Simulation summary

amorphous Ti38B25N37 with one Ti atom replaced by Li, sample mean, one value per site by r²SCAN (remark: not checked against measurements; a learned potential made the glass; some hops don't start from their lowest state; only 2 sites gave a value; sites were chosen for an easy hop of the host's atom) -> solute–vacancy binding energy for an adjacent Ti vacancy (positive = attraction) 0.05 eV, jump barrier into an adjacent titanium vacancy 0.23 eV, activation energy offset from titanium self-diffusion by vacancy hopping (migration energy difference minus vacancy binding energy) -1.15 eV
amorphous TiN with one Ti atom replaced by Cu, sample mean, one value per site by PBEsol on r²SCAN geometries (remark: not checked against measurements; a learned potential made the glass; only 2 sites gave a value; sites were chosen for an easy hop of the host's atom) -> solute–vacancy binding energy for an adjacent Ti vacancy (positive = attraction) -0.04 eV
amorphous Ti42Si8N50 with one Ti atom replaced by Al, sample mean, one value per site by r²SCAN (remark: not checked against measurements; a learned potential made the glass; only 2 sites gave a value; sites were chosen for an easy hop of the host's atom) -> solute–vacancy binding energy for an adjacent Ti vacancy (positive = attraction) 0.15 eV, activation energy offset from titanium self-diffusion by vacancy hopping (migration energy difference minus vacancy binding energy) -0.61 eV